CaZnO₂ (space group R3m, rhombohedral) by rigid-ion Morse (force field) => volume 14.9 Å³/atom
Sn₃Se₄S₂, sheet by DFT (PBEsol) => conduction band minimum below the vacuum level 5.21 eV